Simulation summary

Crystal & Functional & Remark & Valence-band discontinuity ΔE$_V$ [eV] & Conduction band offset (CBO) [eV] \\
\hline
ZnSe grown cation-first on Ga$_3$InAs$_4$ that is strained by −0.5% & HSE06 with PBE spin-orbit shift and PBE potential alignment & positive if it keeps its carrier in the second material & 1.20 & 0.159 \\
GaSb on AlGa3Sb4 at +2.1% strain, cation first & our DFT code (LDA) & positive if it keeps its carrier in the second material & -0.113 & -0.237 \\
cation-first Mg$_2$Cd$_2$Se$_3$Te/In$_2$PAs at −0.6% strain with As–Zn pairs & VASP (PBE) & positive if it keeps its carrier in the second material & 0.860 & 0.197 \\
Al$_4$AsSb$_3$ grown anion-first on AlGaSb$_2$ that is strained by −1% & VASP (PBE) & positive if it keeps its carrier in the second material & 0.308 & 0.0313 \\
In$_4$PAs$_3$ grown cation-first on AlIn$_3$As$_4$ that is strained by +2.2% & VASP (PBE) & positive if it keeps its carrier in the second material & -0.0660 & -0.188 \\
Ga3InAs3Sb on AlGa3Sb4 at +1% strain, cation first & our DFT code (PBE) & positive if it keeps its carrier in the second material & 0.0287 & -0.877 \\
Si on −1% strained SiGe & HSE06 with PBE spin-orbit shift and PBE potential alignment & positive if it keeps its carrier in the second material & 0.304 & -0.235 \\
Al$_4$PAs$_3$ grown cation-first on SiGe$_3$ that is strained by +0% & our DFT code (r²SCAN) & positive if it keeps its carrier in the second material & 1.23 & -0.104 \\
In4PAs3 on AlGaSb2 at −1% strain, anion first & VASP (LAK) & positive if it keeps its carrier in the second material & 0.492 & -0.535 \\
AlSb grown cation-first on GaSb that is strained by +1.45% & HSE06 with PBE spin-orbit shift and PBE potential alignment & positive if it keeps its carrier in the second material & 0.452 & 0.599 \\
AlIn3As3Sb on AlGa3Sb4 at +0% strain, cation first & HSE06 with PBE spin-orbit shift and PBE potential alignment & positive if it keeps its carrier in the second material & 0.364 & -0.722 \\
Al$_2$Ga$_2$PAs$_3$ grown cation-first on GaAs that is strained by +0% & our DFT code (r²SCAN) & positive if it keeps its carrier in the second material & 0.279 & 0.303 \\
MgZnSeTe grown cation-first on Ga$_3$InPAs$_3$ that is strained by +2.25% & our DFT code (PBE) & positive if it keeps its carrier in the second material & 0.870 & 0.259 \\
Ga2In2AsSb3 on InAs at +0% strain, cation first & VASP (PBE) & positive if it keeps its carrier in the second material & -0.498 & 0.344 \\
AlGaP$_2$ grown cation-first on Ga$_2$PAs that is strained by +0% & our DFT code (PBE) & positive if it keeps its carrier in the second material & 0.436 & -0.0816 \\
InAs on GaIn3PAs3 at +1% strain, cation first & HSE06 with PBE spin-orbit shift and PBE potential alignment & positive if it keeps its carrier in the second material & -0.134 & -0.161 \\